Simulation summary

compound  symmetry  method  result
orthorhombic CsCuNpS3  Cmcm, no. 63  r2SCAN+rVV10  elastic modulus c44 16.7 GPa; elastic modulus c55 30.9 GPa; elastic modulus c66 20.5 GPa
elpasolite-type Rb2NaAlF6  -  r²SCAN  elastic modulus c11 86.3 GPa; elastic modulus c12 32.5 GPa; elastic modulus c44 32.3 GPa